At the r2SCAN+rVV10 level, a neutral Al atom on Ga's site in clean GaAs(001)-c(4×4)β, strained by +3.0% in its plane (cell cross-section 1.35 nm² parallel to the surface) (remark: this method missed its lab check) shows a segregation energy, atomic layer 9 → atomic layer 3 (negative values favor segregation) of 0.02 eV, an E_seg from atomic layer 9 to atomic layer 5 (negative if favourable) of -0.01 eV and a segregation energy, atomic layer 9 → atomic layer 7 (negative values favor segregation) of 0.00 eV.
At the rev-vdW-DF2//r2SCAN+rVV10 level, a neutral O atom on P's site in GaP(001) 2×2 surface under H coverage (one hydrogen bonded to each dimer, in-plane cell area 1.18 nm²) (remark: r2SCAN+rVV10 missed its lab check; includes a rearrangement of the surface) shows a segregation energy, atomic layer 9 → atomic layer 3 (negative values favor segregation) of -0.59 eV and a segregation energy, atomic layer 9 → atomic layer 7 (negative values favor segregation) of -0.14 eV.